Computed values

crystal & space group & system & method & result \\
\hline
AgPt2Hf & P4/mmm, #123 & - & r2SCAN & resistivity times mean free path, ρλ (in the basal plane) 12.75 10⁻¹⁶ Ω m²; resistivity times mean free path, ρλ (along c) 30.70 10⁻¹⁶ Ω m² \\
Si3C & P3m1 & at 10 GPa & GAM & resistivity times mean free path, ρλ (in the basal plane) 16.99 10⁻¹⁶ Ω m²; resistivity times mean free path, ρλ (along c) 31.27 10⁻¹⁶ Ω m² \\
Ca3Ag & P-6m2 & - & PBEsol & resistivity times mean free path, ρλ (in the basal plane) 21.43 10⁻¹⁶ Ω m²; resistivity times mean free path, ρλ (along c) 15.36 10⁻¹⁶ Ω m²; Poisson's ratio (Hill average) 0.330; longitudinal speed of sound in a polycrystal 3.432 km/s; transverse speed of sound in a polycrystal 1.728 km/s; elastic Debye temperature 177.5 K \\
WSc & P4/nmm, #129 & - & PBEsol & resistivity times mean free path, ρλ (in the basal plane) 12.40 10⁻¹⁶ Ω m²; resistivity times mean free path, ρλ (along c) 26.98 10⁻¹⁶ Ω m² \\
TiNiP & P-6m2 & - & r2SCAN & resistivity times mean free path, ρλ (in the basal plane) 12.10 10⁻¹⁶ Ω m²; resistivity times mean free path, ρλ (along c) 8.805 10⁻¹⁶ Ω m² \\
RuVGe & P-6m2, #187 & lattice parameters set to NbRuGe values & PBEsol & resistivity times mean free path, ρλ (in the basal plane) 13.64 10⁻¹⁶ Ω m²; resistivity times mean free path, ρλ (along c) 6.127 10⁻¹⁶ Ω m² \\
Sc3Pt2 & P-3m1 & - & PBEsol & resistivity times mean free path, ρλ (in the basal plane) 17.28 10⁻¹⁶ Ω m²; resistivity times mean free path, ρλ (along c) 14.65 10⁻¹⁶ Ω m²; Poisson's ratio (Hill average) 0.323; longitudinal speed of sound in a polycrystal 4.545 km/s; transverse speed of sound in a polycrystal 2.322 km/s; elastic Debye temperature 286.1 K \\
Zr2O & P-3m1, #164 & - & r2SCAN & resistivity times mean free path, ρλ (in the basal plane) 25.43 10⁻¹⁶ Ω m²; resistivity times mean free path, ρλ (along c) 10.97 10⁻¹⁶ Ω m² \\
GaNiMo & I4mm, #107 & lattice parameters set to TaNiGa values & r2SCAN+rVV10 & resistivity times mean free path, ρλ (in the basal plane) 8.920 10⁻¹⁶ Ω m²; resistivity times mean free path, ρλ (along c) 14.89 10⁻¹⁶ Ω m² \\
RuTaZr & I4mm, #107 & - & r2SCAN & resistivity times mean free path, ρλ (in the basal plane) 12.51 10⁻¹⁶ Ω m²; resistivity times mean free path, ρλ (along c) 26.74 10⁻¹⁶ Ω m² \\
PtCaP & I41md, #109 & - & PBEsol & resistivity times mean free path, ρλ (in the basal plane) 16.66 10⁻¹⁶ Ω m²; resistivity times mean free path, ρλ (along c) 25.54 10⁻¹⁶ Ω m²; Poisson's ratio (Hill average) 0.325; longitudinal speed of sound in a polycrystal 4.664 km/s; transverse speed of sound in a polycrystal 2.374 km/s; elastic Debye temperature 296.1 K \\
VZr & P4/nmm, #129 & - & r2SCAN & resistivity times mean free path, ρλ (in the basal plane) 8.979 10⁻¹⁶ Ω m²; resistivity times mean free path, ρλ (along c) 23.16 10⁻¹⁶ Ω m² \\